Cr2BiAgO8 in I-4, #82, p-type carriers; r²SCAN with spin–orbit coupling (remark: The undoped crystal's own electrons and holes change the coefficient by 10 μV/K or more up to 10¹⁹ per cm³ at 900 K, and the second set's often at heavier doping and lower temperature too. Those values hang on the gap, and on giving electrons and holes the same relaxation time. r2SCAN usually makes a gap too narrow. HSE06 gives these bands a gap of 2.28 eV; The holes are so heavy that they may hop rather than move in bands, which the calculation assumes); absolute Seebeck coefficient S(T = 600 K) at doping level N = 1e+18 cm⁻³ 826 μV K⁻¹; absolute Seebeck coefficient S(T = 600 K) at doping level N = 1e+19 cm⁻³ 628 μV K⁻¹; absolute Seebeck coefficient S(T = 600 K) at doping level N = 1e+20 cm⁻³ 429 μV K⁻¹; absolute Seebeck coefficient S(T = 600 K) at doping level N = 1e+21 cm⁻³ 232 μV K⁻¹
TiHf2S6 in C2/m, #12, electron transport; HSE06 with spin–orbit coupling; absolute Seebeck coefficient S(T = 600 K) at doping level N = 1e+18 cm⁻³ -709 μV K⁻¹; absolute Seebeck coefficient S(T = 600 K) at doping level N = 1e+19 cm⁻³ -511 μV K⁻¹; absolute Seebeck coefficient S(T = 600 K) at doping level N = 1e+20 cm⁻³ -315 μV K⁻¹; absolute Seebeck coefficient S(T = 600 K) at doping level N = 1e+21 cm⁻³ -130 μV K⁻¹
ZnBa2Si2O7 in C2/c, #15, p-type carriers; HSE06 with spin–orbit coupling; absolute Seebeck coefficient S(T = 600 K) at doping level N = 1e+18 cm⁻³ 754 μV K⁻¹; absolute Seebeck coefficient S(T = 600 K) at doping level N = 1e+19 cm⁻³ 556 μV K⁻¹; absolute Seebeck coefficient S(T = 600 K) at doping level N = 1e+20 cm⁻³ 359 μV K⁻¹; absolute Seebeck coefficient S(T = 600 K) at doping level N = 1e+21 cm⁻³ 168 μV K⁻¹
alpha-YSF in P4/nmm, holes; HSE06 with spin–orbit coupling; absolute Seebeck coefficient S(T = 600 K) at doping level N = 1e+18 cm⁻³ 632 μV K⁻¹; absolute Seebeck coefficient S(T = 600 K) at doping level N = 1e+19 cm⁻³ 435 μV K⁻¹; absolute Seebeck coefficient S(T = 600 K) at doping level N = 1e+20 cm⁻³ 246 μV K⁻¹; absolute Seebeck coefficient S(T = 600 K) at doping level N = 1e+21 cm⁻³ 99 μV K⁻¹
MgBiTeO6 in P-31c, #163, electron transport; r²SCAN with spin–orbit coupling (remark: The undoped crystal's own electrons and holes change the coefficient by 10 μV/K or more up to 10²¹ per cm³ at 300 K, up to 10²¹ at 600 K and up to 10²¹ at 900 K, and the second set's often at heavier doping and lower temperature too. Those values, of which some even have their sign reversed, hang on the overlap, and on giving electrons and holes the same relaxation time. r2SCAN can close a real gap. HSE06 gives these bands no gap); absolute Seebeck coefficient S(T = 600 K) at doping level N = 1e+18 cm⁻³ 6 μV K⁻¹; absolute Seebeck coefficient S(T = 600 K) at doping level N = 1e+19 cm⁻³ 6 μV K⁻¹; absolute Seebeck coefficient S(T = 600 K) at doping level N = 1e+20 cm⁻³ 5 μV K⁻¹; absolute Seebeck coefficient S(T = 600 K) at doping level N = 1e+21 cm⁻³ -3 μV K⁻¹
beryllium orthosilicate in R-3, #148, p-type carriers; r²SCAN with spin–orbit coupling; absolute Seebeck coefficient S(T = 600 K) at doping level N = 1e+18 cm⁻³ 800 μV K⁻¹; absolute Seebeck coefficient S(T = 600 K) at doping level N = 1e+19 cm⁻³ 602 μV K⁻¹; absolute Seebeck coefficient S(T = 600 K) at doping level N = 1e+20 cm⁻³ 404 μV K⁻¹; absolute Seebeck coefficient S(T = 600 K) at doping level N = 1e+21 cm⁻³ 210 μV K⁻¹
UNa2Te2O10 in C2/m, #12, electron transport; r²SCAN with spin–orbit coupling (remark: The electrons are so heavy that they may hop rather than move in bands, which the calculation assumes); absolute Seebeck coefficient S(T = 600 K) at doping level N = 1e+18 cm⁻³ -784 μV K⁻¹; absolute Seebeck coefficient S(T = 600 K) at doping level N = 1e+19 cm⁻³ -586 μV K⁻¹; absolute Seebeck coefficient S(T = 600 K) at doping level N = 1e+20 cm⁻³ -386 μV K⁻¹; absolute Seebeck coefficient S(T = 600 K) at doping level N = 1e+21 cm⁻³ -181 μV K⁻¹
LiHoS2 in R-3m, electrons; r²SCAN with spin–orbit coupling; absolute Seebeck coefficient S(T = 600 K) at doping level N = 1e+18 cm⁻³ -606 μV K⁻¹; absolute Seebeck coefficient S(T = 600 K) at doping level N = 1e+19 cm⁻³ -408 μV K⁻¹; absolute Seebeck coefficient S(T = 600 K) at doping level N = 1e+20 cm⁻³ -217 μV K⁻¹; absolute Seebeck coefficient S(T = 600 K) at doping level N = 1e+21 cm⁻³ -72 μV K⁻¹
Y4O4S3 in Amm2, #38, p-type carriers; HSE06 with spin–orbit coupling; absolute Seebeck coefficient S(T = 600 K) at doping level N = 1e+18 cm⁻³ 611 μV K⁻¹; absolute Seebeck coefficient S(T = 600 K) at doping level N = 1e+19 cm⁻³ 414 μV K⁻¹; absolute Seebeck coefficient S(T = 600 K) at doping level N = 1e+20 cm⁻³ 224 μV K⁻¹; absolute Seebeck coefficient S(T = 600 K) at doping level N = 1e+21 cm⁻³ 74 μV K⁻¹
SnMg2SiP4 in I-4, #82, p-type carriers; HSE06 with spin–orbit coupling; absolute Seebeck coefficient S(T = 600 K) at doping level N = 1e+18 cm⁻³ 703 μV K⁻¹; absolute Seebeck coefficient S(T = 600 K) at doping level N = 1e+19 cm⁻³ 505 μV K⁻¹; absolute Seebeck coefficient S(T = 600 K) at doping level N = 1e+20 cm⁻³ 312 μV K⁻¹; absolute Seebeck coefficient S(T = 600 K) at doping level N = 1e+21 cm⁻³ 145 μV K⁻¹
BaN3Cl in P21/m, #11, electron transport; HSE06 with spin–orbit coupling; absolute Seebeck coefficient S(T = 600 K) at doping level N = 1e+18 cm⁻³ -588 μV K⁻¹; absolute Seebeck coefficient S(T = 600 K) at doping level N = 1e+19 cm⁻³ -391 μV K⁻¹; absolute Seebeck coefficient S(T = 600 K) at doping level N = 1e+20 cm⁻³ -201 μV K⁻¹; absolute Seebeck coefficient S(T = 600 K) at doping level N = 1e+21 cm⁻³ -55 μV K⁻¹
Sr6TeSe5 in C2/m, holes; r²SCAN with spin–orbit coupling; absolute Seebeck coefficient S(T = 600 K) at doping level N = 1e+18 cm⁻³ 597 μV K⁻¹; absolute Seebeck coefficient S(T = 600 K) at doping level N = 1e+19 cm⁻³ 400 μV K⁻¹; absolute Seebeck coefficient S(T = 600 K) at doping level N = 1e+20 cm⁻³ 211 μV K⁻¹; absolute Seebeck coefficient S(T = 600 K) at doping level N = 1e+21 cm⁻³ 70 μV K⁻¹